Calculated properties

With PBEsol, we obtain for orthorhombic ordered Hf0.5Zr0.25Ti0.25O2 [Pmm2] ((001)-plane biaxial strain: +2%, cell clamped out of plane) a hole mass (harmonic mean over directions) of 2.621 m_e, an energy relative to the unstrained cell of 13.17 meV/atom and a mean in-plane stress, positive in tension of 5.144 GPa.
With PET-OMat-S (machine-learned potential), we obtain for NiSi [Pmmn] (-0.75% biaxial strain in the (001) plane) an energy relative to the unstrained cell of 1.250 meV/atom and a mean in-plane stress, positive in tension of -2.326 GPa.